BaLaFe2O6 (R-3) / r2SCAN meta-GGA / net spin moment: 0.40 μB per atom